Computed values

r2SCAN gives the 13 O atoms (those within 4 Å of the defect) at an O vacancy (charge 0; the missing O was bonded to 2 In, 1 Ga and 1 Zn; nearest metals Ga at 1.5 Å, In at 1.9 Å, Zn at 2.0 Å, In at 2.6 Å and Ga at 3.0 Å) in amorphous In-Ga-Zn-O (In:Ga:Zn = 3:1:2) (remark: not checked against measurements; a learned potential made the glass) an average O 1s XPS binding-energy shift (initial-state approximation, referenced to the same atoms without the defect) of 0.07 eV.
ωB97M-V/SMD//B3LYP-D4 gives the aqueous oxidation of the Si-Ge bond of SiH2(GeH3)-GeH3 (a cluster model of SiGe) by peracetic acid with HF (3 extra explicit H2O, preassociated etchant at 1 mol/L, concerted oxidation) (remark: this method missed its lab check; the change with temperature is unreliable; ωB97M-V's barriers for Ge and SiGe are far above those from measured etch rates) a Gibbs free energy barrier at 80 °C (largest rise from the reactants or any preceding minimum) of 128.8 kJ mol⁻¹ and a log10(k_Eyring/s⁻¹) per bond at 80 °C with 1 mol/L pre-associated etchant of -6.2.
r²SCAN+rVV10//rev-vdW-DF2 predicts that F-precovered Rh(111) (13.9 F per nm²) with adsorbed HF (simulation cell of 1.01 nm² in the surface plane) (remark: the same calculation in rev-vdW-DF2 missed its lab check on clean surfaces; an adsorbed state may be short-lived; the slab's lower magnetic state isn't used) has an energy of adsorption (negative = exothermic) of -0.26 eV and a change in adsorption energy relative to the clean surface (positive = weaker binding) of -0.02 eV.
r²SCAN+rVV10 gives Zn-doped, O-deficient tetragonal Hf0.5Zr0.5O2 (P42/nmc) with Zn on 3.12% of cation sites and compensating vacancies on 1.56% of O sites (on a (001) polar-phase template at -2% epitaxial strain, in its own energetically favored orientation, one Zr16Hf15ZnO63 quasirandom configuration) an effective CN of O of 3.3 and an average length of bonds to O of 2.131 Å.
HSE06 (partly with r²SCAN force constants) + T-matrix and Boltzmann transport predicts that Si on Al's site in zinc-blende AlAs (space group F-43m) (charge +1, no free-carrier scattering, 1e20 defects/cm³) (remark: the same calculation in r2SCAN missed its lab check on dopants that give free carriers; the defect's scattering is probably a little low) has a lattice thermal conductivity κ_L at 200 K of 114 W/mK, a lattice thermal conductivity κ_L at 400 K of 55.2 W/mK and a lattice thermal conductivity κ_L at 600 K of 35.4 W/mK.
rev-vdW-DF2 gives an ordered monolayer of the phosphonic acid C11H25O4P (R-PO(OH)2 → RPO3H* + H*, R = 11-hydroxyundecyl, H* on a surface anion) on uncoated Cu2O(111) substrate (3.23 molecules per square nanometre, with 1 in the computational cell) (remark: this kind of calculation missed its lab check; such changes were mostly too negative; a non-stoichiometric surface may be more stable; includes a rearrangement of the surface) a Φ_coated − Φ_uncoated (step in E_vac at zero band bending) of -0.85 eV.
r2SCAN predicts that a Ga atom (bonded to 5 O at 1.88 to 1.99 Å) in amorphous Ga2O3 (defect-free, quenched sample 4) (remark: such values missed their lab check; a learned potential made the glass) has a ⁷¹Ga quadrupole coupling C_Q (eQV_zz/h) of 14.8 MHz and a η_Q of 0.20.
r²SCAN+rVV10 predicts that O-adsorbed TiN(100) (θ = 11.2 O/nm², initially adsorbate-free surface) (lateral cell area of 0.71 nm²) (remark: a rebuilt layer, which a real surface needn't reach; the slab may be too thin) has a mean atoms-in-molecules (AIM) charge by Bader partitioning for added O with Ti coordination number 2 of -1.10 e and an average O-Ti distance for added O with 2 bonded Ti neighbors of 1.822 Å.
PBEsol ΔSCF on r²SCAN+rVV10 geometries predicts that a surface N atom (bonded to 2 H and Si, and to Hf of the adsorbate; 0.1 Å above the adsorbate-free surface's top heavy atom) beside intact adsorbed Hf(OMe)4 on a-Si3N4 with 4.3 NH2/nm² and 4.3 NH/nm² (θ = 0.86 nm⁻²) (remark: its lab check passed, but had no case like this; one small patch, and a learned potential made the glass; the surface is metastable, as it has a lower form) has a N 1s core-level binding energy (CLBE, from the surface's pre-adsorption vacuum level, aligned to one measured peak) of 403.35 eV and a N 1s chemical shift referenced to the substrate's own N 1s line of 2.19 eV.
r2SCAN predicts that AlLu2Si2 (space group Immm, No. 71) (r²SCAN geometry, a < b < c setting) has a ρλ along the a axis at constant λ of 17.3 ×10⁻¹⁶ Ω m², a b-axis ρ₀λ figure of merit in the constant-mean-free-path approximation of 9.51 ×10⁻¹⁶ Ω m², a (ρ₀λ)_c, constant mean free path of 25.7 ×10⁻¹⁶ Ω m² and a ρλ product (constant mean free path, from the direction-averaged conductivity) of 14.9 ×10⁻¹⁶ Ω m².
scalar-relativistic r²SCAN predicts that an isolated pair of neutral Cr and Sn atoms (lowest electronic state found, the interaction energy over the bare nuclei's repulsion) (remark: not checked against measurements) has a φ(r = 2.2 Å) of -5.34e-05 and a φ(r = 2.4 Å) of -0.000149.
harmonic transition-state theory on RPBE//rev-vdW-DF2 gives HCN* → CN* + H* on the Si-terminated NiSi2(111) surface a log10 k_fwd (s⁻¹) at 200 °C of 6.8, a log10 k_fwd (s⁻¹) at 300 °C of 8.0, a log10 k_fwd (s⁻¹) at 400 °C of 8.9, a log10 of the backward rate constant in site⁻¹ s⁻¹ at 300 °C and unit coverages of 3.5 and a common logarithm of the reaction probability per molecule striking the surface from the gas at 300 °C of -6.2.
detailed balance with unit sticking on optB88-vdW//rev-vdW-DF2 gives C2H6 on Al/Ir-terminated IrAl(110) (remark: the same calculation in rev-vdW-DF2 missed its lab check on binding energies) a log10 k_des (s⁻¹) at 200 °C of 11.3, a log10 k_des (s⁻¹) at 300 °C of 11.6 and a log10 k_des (s⁻¹) at 400 °C of 11.8.
harmonic transition-state theory on RPBE//rev-vdW-DF2 gives the reaction step from Al(CH3)3F* and MoF4* to Al(CH3)2F* and Mo(CH3)F4* on the Mo(110) facet a log10(k_f/s⁻¹) at 200 °C, per site at unit coverages of -3.2, a log10(k_f/s⁻¹) at 300 °C, per site at unit coverages of -0.5 and a log10(k_f/s⁻¹) at 400 °C, per site at unit coverages of 1.4.
B3LYP-D4/C-PCM gives the first transition state in the aqueous oxidation of the Si-H bond of Si(OSiH3)3-H (a cluster model of silicon's native oxide) by H2O2 with NH3 (3 further explicit waters, etchant at 1 mol/L, its parts already together, multistep oxidation; at this point: Si-O forms) a Si–H distance to the leaving group of 1.458 Å, an abs(ν_imag) of 66 1/cm, a r(Si–O, forming) of 2.591 Å and an angle of the bond being formed to the leaving-group bond of 73 degrees.
ωB97M-V/SMD//B3LYP-D4 with no outer waters predicts that [SnF(H2O)5]3+ (solvent: water) (oct., spin mult. 1) has a Wiberg index W_Sn–F of 0.59, a minimum Sn–water Wiberg bond order of 0.41 and a max Wiberg BO for Sn–aqua bonds of 0.43.
r²SCAN+rVV10 predicts that the reaction O-H* + (O)2SiH(NMe2)* → (O)3SiH* + HNMe2 (later ligand exchange; following O-H* + SiH(NMe2)3 → O-SiH(NMe2)2* + HNMe2 and then O-H* + O-SiH(NMe2)2* → (O)2SiH(NMe2)* + HNMe2; the grafted Si is bonded to two O of the surface) on amorphous SiO2 with 4.1 OH/nm² (1.45 nm² slab cell) (remark: not checked against measurements; may be largely strain; one patch of a glass that a learned potential made) has an energy change of reaction, final state = separated products of 1.78 eV, a reaction energy to the adsorbed products, before desorption of 0.19 eV and an E_des of the gaseous product of 1.59 eV.
r²SCAN+rVV10 with HSE06 band edges predicts that gadolinium replacing indium in zinc blende InP (space group F-43m, No. 216) (under the most favourable growth conditions for the dopant, Δμ_Gd = -3.01 eV and Δμ_In = 0 eV relative to the elemental phases) (remark: the guest's 4f shell is frozen; not checked against measurements) has a formation energy (charge 0, Fermi level at VBM) of 1.78 eV and a defect formation energy E^f for a mid-gap Fermi level of 1.78 eV.
ωB97M-V//ωB97X-D3(BJ) predicts that the gas-phase dissociation RhHF2⁺ → RhF2 + H⁺ (remark: not checked against measurements) has an E_diss at 0 K of 4.67 eV.
r²SCAN-D4//ωB97X-D3(BJ) gives the gas-phase dissociative ionization e⁻ + C5F12 → CF3CFCF2CF2CF3⁺ (rearranged) + F + 2 e⁻ (parent molecule: perfluoropentane) a thermochemical reaction threshold ΔE(0 K) of 13.99 eV.
r2SCAN predicts that an O atom (bonded to 1 In and 2 Ga; to 2 In and 2 Ga without the defect; 2.56 Å from the defect) at an O vacancy holding two H (charge 0; as two H on metals; the missing O was bonded to 2 In, 1 Ga and 1 Zn; nearest metals Ga at 1.7 Å, Zn at 2.1 Å, In at 2.5 Å, In at 2.8 Å and Ga at 2.9 Å) in a-InGaZnO4 at a low density of 5.53 g/cm³ (remark: such values missed their lab check; a learned potential made the glass) has a ¹⁷O quadrupolar coupling constant C_Q of -3.00 MHz and a η_Q of 0.57.
HSE06 predicts that interstitial fluorine in amorphous indium gallium zinc oxide (In:Ga:Zn = 4:1:1) (site occupied as fluoride at defect charge -1, In cations 2.11, 2.15 and 2.64 Å from F, electron chemical potential at the CBM, ½F2 reference state) (remark: a learned potential made the glass; not checked against measurements; one site in one model) has an E_form, charge state -1 of -3.01 eV.
r²SCAN+rVV10 gives HfO2 with the monoclinic P21/c structure, Ca acceptors on 3.12% of the cation sublattice, O-site vacancies (1.56%) providing charge compensation (on a (111) polar-phase template at +3% epitaxial strain, in its own energetically favored orientation, one Hf31CaO63 quasirandom configuration) (remark: not checked against measurements) a calculated E_gap (counting any defect levels) of 4.12 eV.
HSE06 on r²SCAN geometries gives a Ga atom (neighbours O at 1.79, 1.85 and 1.87 Å; nearest metal Ga at 2.60 Å; 1.61 Å from the defect) with the most spin in its sphere at an O vacancy (charge +1; the missing O was bonded to 3 Ga; nearest metals Ga at 1.6 Å, Ga at 1.9 Å, Ga at 2.7 Å, Zn at 3.2 Å and Zn at 3.2 Å) in amorphous gallium zinc oxide with an atomic Ga:Zn ratio of 1:1 (remark: a learned potential made the glass; this form is never the stable one in HSE06) a s contribution to the local spin moment in the PAW sphere of 0.055 electrons, a p-orbital spin population in the atom's PAW sphere of 0.099 electrons and an on-site d spin population (PAW sphere) of 0.020 electrons.
r²SCAN + T-matrix and Boltzmann transport predicts that selenium replacing oxygen in α-Al2O3 (space group R-3c, No. 167) (neutral defects, 1 × 10²⁰ cm⁻³, directionally averaged) (remark: this method missed its lab check) has a decrease in the lattice contribution to the thermal conductivity at 300 K of 29 % and an excess thermal resistivity at 300 K of 10 m K/kW.
r²SCAN-D4//PBE0-D3(BJ) gives the gas-phase reaction SiH2(NMe2)2 + H2O → SiH(NMe2)2(OH) + H2 (remark: not checked against measurements; the barrier from the reactants' complex may be much higher) an enthalpy of activation, ΔH‡, at T = 298 K for a single step, with separated reactants as the zero of enthalpy of 103.1 kJ mol⁻¹.
optB88-vdW//rev-vdW-DF2 predicts that the decomposition CH2NH2* → CHNH2* + H* over Si-terminated PtSi(011), indexed with b < a < c (remark: not checked against measurements) has a reaction energy at infinite separation of the adsorbed species of 0.12 eV.
PBEsol gives Ga3LaPd2 (space group P6/mmm, No. 191) (after r2SCAN structural relaxation) a v_F (Fermi-surface average) of 7.66 ×10⁵ m/s.
r2SCAN gives Mg/Ta co-substituted wurtzite AlN with cation-site fractions of 16.7% Mg and 8.33% Ta (film orientation (0001), -2% biaxial strain, single quasi-random Al36Mg8Ta4N48 supercell, mono-domain) (remark: not checked against measurements) an elastic stiffness C11 of 369 GPa, an elastic stiffness C12 of 155 GPa, an elastic stiffness C13 of 113 GPa, an elastic stiffness C33 of 340 GPa and an elastic stiffness C44 of 95 GPa.
CCSD(T)//PBE0-D3(BJ) gives the gas-phase reaction Ru(cymene)(chd) → Ru(chd) + cymene (chd: 1,3-cyclohexadiene, cymene: p-cymene) (remark: not checked against measurements) a ΔH_r(T = 298 K) of 348.8 kJ mol⁻¹.
r2SCAN gives the Σ5 (310)[001] symmetric tilt grain boundary in β-Sn (remark: not checked against measurements; r2SCAN puts another bulk phase lower; a lower structure may exist; the work of separation may be too high; may not be converged; may depend on the cell's size; the boundary is a wide layer) a W_sep of 0.75 J/m2.
PBEsol gives Sb-doped wurtzite AlN with Sb on 25% of cation sites (unstressed, disorder represented by a single Al36Sb12N48 quasirandom cell) a static dielectric constant perpendicular to c at fixed strain of 21.86 and a static dielectric constant along c at fixed strain of 20.94.